r2SCAN run on Fe-Co compound Fe3Co4 (R-3m) finished: density of states within about 0.4 eV of the Fermi level = 0.465 states/eV per atom, spin polarisation near the Fermi level = -48.15 %, largest spin moment on one atom = 3.053 μB
HSE06 run on La-Y-Ga-Al compound LaYGaAl (F-43m), Ge_Al center, substitution level 1/16 finished: density of states within about 0.4 eV of the Fermi level = 0.339 states/eV per atom